Simulation summary

r²SCAN predicts that NbNiRu2 (space group P4/mmm) has an Im ε_inter at ħω = 3 eV of 26 and an Im ε_inter at ħω = 5 eV of 10. r²SCAN predicts that Cu3PS4 (space group #215) has an Im ε_inter at ħω = 0.5 eV of 0.01, an Im ε_inter at ħω = 0.75 eV of 0.14, an Im ε_inter at ħω = 1 eV of 0.45, an Im ε_inter at ħω = 1.25 eV of 1.6, an Im ε_inter at ħω = 1.5 eV of 6.9 and an Im ε_inter at ħω = 2 eV of 2.4. r²SCAN predicts that Ag5Au4Sn (space group #12) has an Im ε_inter at ħω = 3 eV of 6.3 and an Im ε_inter at ħω = 5 eV of 4.1. r²SCAN gives Au2Al2Sn (space group #194) an Im ε_inter at ħω = 0.5 eV of 35, an Im ε_inter at ħω = 0.75 eV of 35, an Im ε_inter at ħω = 1 eV of 44, an Im ε_inter at ħω = 1.25 eV of 29, an Im ε_inter at ħω = 1.5 eV of 27 and an Im ε_inter at ħω = 2 eV of 29. r2SCAN+rVV10 gives PbTe3 (space group Im-3m) an Im ε_inter at ħω = 0.5 eV of 13, an Im ε_inter at ħω = 0.75 eV of 4.7, an Im ε_inter at ħω = 1 eV of 2.2, an Im ε_inter at ħω = 1.25 eV of 1.1, an Im ε_inter at ħω = 1.5 eV of 12 and an Im ε_inter at ħω = 2 eV of 41. r²SCAN gives BaAg2Si2 (space group #129) an Im ε_inter at ħω = 0.5 eV of 52, an Im ε_inter at ħω = 0.75 eV of 27, an Im ε_inter at ħω = 1 eV of 24, an Im ε_inter at ħω = 1.25 eV of 18, an Im ε_inter at ħω = 1.5 eV of 15 and an Im ε_inter at ħω = 2 eV of 8.7. r²SCAN gives Mg4Ga2Bi (space group #119) an Im ε_inter at ħω = 0.5 eV of 118, an Im ε_inter at ħω = 0.75 eV of 64, an Im ε_inter at ħω = 1 eV of 40, an Im ε_inter at ħω = 1.25 eV of 31, an Im ε_inter at ħω = 1.5 eV of 33 and an Im ε_inter at ħω = 2 eV of 24. r²SCAN gives Au2TaAl (space group #99) an Im ε_inter at ħω = 0.5 eV of 25, an Im ε_inter at ħω = 0.75 eV of 40, an Im ε_inter at ħω = 1 eV of 40, an Im ε_inter at ħω = 1.25 eV of 27, an Im ε_inter at ħω = 1.5 eV of 23 and an Im ε_inter at ħω = 2 eV of 24. r²SCAN predicts that ScZrPt2 (space group #63) has an Im ε_inter at ħω = 3 eV of 8.2 and an Im ε_inter at ħω = 5 eV of 14. r²SCAN gives Rh3Pt4Cu2 (space group C2/m) an Im ε_inter at ħω = 3 eV of 14 and an Im ε_inter at ħω = 5 eV of 5.0. r²SCAN predicts that Hf5MoRu4 (space group P4/mmm) has an Im ε_inter at ħω = 3 eV of 17 and an Im ε_inter at ħω = 5 eV of 13. r²SCAN predicts that Ca6Ir5Al7 (space group P63/mcm) has an Im ε_inter at ħω = 3 eV of 13 and an Im ε_inter at ħω = 5 eV of 6.3. r²SCAN predicts that CoIn2 (space group #123) has an Im ε_inter at ħω = 0.5 eV of 14, an Im ε_inter at ħω = 0.75 eV of 12, an Im ε_inter at ħω = 1 eV of 8.8, an Im ε_inter at ħω = 1.25 eV of 21, an Im ε_inter at ħω = 1.5 eV of 25 and an Im ε_inter at ħω = 2 eV of 21. r²SCAN predicts that Pd5Pt5Al2 (space group #12) has an Im ε_inter at ħω = 0.5 eV of 115, an Im ε_inter at ħω = 0.75 eV of 80, an Im ε_inter at ħω = 1 eV of 56, an Im ε_inter at ħω = 1.25 eV of 39, an Im ε_inter at ħω = 1.5 eV of 31 and an Im ε_inter at ħω = 2 eV of 19. r²SCAN gives Ca3Au7Si4 (space group #44) an Im ε_inter at ħω = 3 eV of 15 and an Im ε_inter at ħω = 5 eV of 5.6. r²SCAN predicts that Hf2Pd3 (space group C2/m) has an Im ε_inter at ħω = 3 eV of 12 and an Im ε_inter at ħω = 5 eV of 13.